Formula  Space group  Case  Method  Cell length c [Å]  Theoretical density [g/cm³]  Mean nearest-neighbour (NN) spacing [Å]  Shortest Si–neighbor distance in the first coordination shell [Å]  Maximum distance from Si to its first-shell neighbors [Å]  Strain perpendicular to the (11-20) plane [%]
ordered Si0.5Ge0.5  R-3m, no. 166  (11-20)-plane biaxial strain: -1.5%  DFT (PBEsol)  18.89  4.022  2.348  2.322  2.389  0.780